First-principles data

According to PBEsol on HSE06 geometries, the point defect Na_{Ga} in GaN (charge -1, spin 1/2, about Cs symmetry, nucleus: Na with 4 N at 2.19 to 2.26 Å, part of the defect, 2.26 Å from the atom with the most spin) (remark: the isotropic part lacks core polarization) has an isotropic ²³Na hyperfine coupling a of -16.5 MHz and an axial ²³Na hyperfine coupling b (A∥ = a + 2b) of 8.14 MHz. At the PBE0-D3(BJ) on r²SCAN+rVV10 geometries level, the reaction Si-O + HF → Si-F + H-O of one molecule with one Si-O bond in H-free amorphous silicon oxycarbide with 9 at.% C (Si42C10O64 model) (site selected for a low-energy activated complex, Si–O distance 1.7 Å, first shell of 3 O and 1 C for the attacked Si and 2 Si for the leaving O, Si–O–Si = 125°) (remark: the glass is a bond-switching model) shows a theoretical gap of the cell at Γ (before the molecule comes) of 7.16 eV, a theoretical gap of the cell at Γ (with the molecule beside it, before it reacts) of 7.13 eV, a theoretical gap of the cell at Γ (at the transition state) of 7.20 eV and a theoretical gap of the cell at Γ (in the product) of 7.42 eV.